Within r2SCAN meta-GGA, BaAu2GeS4 in C2221 (at 300 K) is found to have a cubic anharmonic force as a percentage of the harmonic force at classical thermal displacements of 19, a four-phonon percentage of the total scattering rate of heat-carrying phonons of 12 and a coherence contribution to lattice thermal conductivity in percent of 9.
Within r²SCAN+SOC, negative charge carriers (e⁻) in Sr<sub>2</sub>AlO<sub>3</sub>F in P4/nmm, tetragonal is found to have a Seebeck coefficient at 300 K and a carrier concentration of 1e+18 cm⁻³ of -419 μV K⁻¹, a Seebeck coefficient at 300 K and a carrier concentration of 1e+19 cm⁻³ of -228 μV K⁻¹, a Seebeck coefficient at 300 K and a carrier concentration of 1e+20 cm⁻³ of -82 μV K⁻¹ and a Seebeck coefficient at 300 K and a carrier concentration of 1e+21 cm⁻³ of -24 μV K⁻¹.
Within r²SCAN+rVV10 and r²SCAN, HgZnSeS in R3m, rhombohedral is found to have a strongest infrared line wavenumber of 192 cm⁻¹, an integrated intensity of the strongest infrared absorption band of 551 km/mol, a sum of IR intensities of 1137 km/mol and a largest ω<sub>LO</sub> among the polar modes of 329 cm⁻¹.
NiRhTeO<sub>6</sub> in P4<sub>2</sub>nm, tetragonal (at a temperature of 300 K) was studied in r²SCAN+U, where its cubic anharmonic force as a percentage of the harmonic force at classical thermal displacements equals 14, its four-phonon percentage of the total scattering rate of heat-carrying phonons equals 3 and its coherence contribution to lattice thermal conductivity in percent equals 1.